First-principles data

Within r2SCAN meta-GGA, ordered YScAl0.5In0.5N3 (space group P2/m, monoclinic) (ε_biax = -1.5% in the (001) plane) (remark: doubtful) is found to have a harmonic mean of the directional hole effective masses of 0.486 mₑ. TaCu3As2I2 (space group Cmm2, orthorhombic) (ε_biax = +0.75% in the (010) plane) was studied in r2SCAN meta-GGA, where its harmonic mean of the directional hole effective masses equals 0.441 mₑ.